Computed values

TaPd (space group P4/nmm); DFT-PBEsol (remark: without LO-TO splitting); top zone-centre optical mode: 196 cm⁻¹
Y2CuAgSn (space group Amm2), at 4 GPa; DFT-r2SCAN (remark: without LO-TO splitting); top zone-centre optical mode: 202 cm⁻¹
GaB4P5 (space group R3m); DFT-PBEsol (remark: without LO-TO splitting); top zone-centre optical mode: 778 cm⁻¹
Fe3SnAl2 (space group P4/mmm); DFT-r2SCAN (remark: doubtful: it relaxed to a cell whose proportions differ from the given one's by over 8%; without LO-TO splitting); top zone-centre optical mode: 353 cm⁻¹
Zn2HfO4 (space group C2/m), biaxially strained by -0.5% in the (010) plane; DFT-r2SCAN (remark: without LO-TO splitting); top zone-centre optical mode: 743 cm⁻¹
Rb2SrCd2S4 (space group C2/m); r2SCAN+D3(BJ) (remark: without LO-TO splitting); top zone-centre optical mode: 301 cm⁻¹
BSe (space group Fmm2); r2SCAN+rVV10 (remark: without LO-TO splitting); top zone-centre optical mode: 1001 cm⁻¹
Mg2Cu3S4Te (space group R3m), -1.5% uniaxial strain along [0001]; PET-OMat-S (machine-learned potential) (remark: without LO-TO splitting); top zone-centre optical mode: 395 cm⁻¹
Cu6SiO8 (space group F-43m); DFT-PBEsol (remark: without LO-TO splitting); top zone-centre optical mode: 820 cm⁻¹
Ni2Al (space group Cmc21), under 2.5 GPa; EAM (force field) (remark: without LO-TO splitting); top zone-centre optical mode: 394 cm⁻¹
ordered Ga0.8Al0.2As0.4P0.6 (space group Imm2); DFT-PBEsol (remark: without LO-TO splitting); top zone-centre optical mode: 424 cm⁻¹
Sn3SSe2Te3 (space group P3m1); rVV10 (remark: without LO-TO splitting); top zone-centre optical mode: 212 cm⁻¹